DFT results

Nb$_2$HfTe$_6$ (space group P-31m) by r2SCAN+D3(BJ) → lowest optical phonon at the zone centre (negative if imaginary) 76.20 cm⁻¹
B$_5$NAs$_4$ (space group Imm2) by TM (remark: doubtful: it includes the strain energy of another functional's geometry) → energy of formation 0.02 eV/atom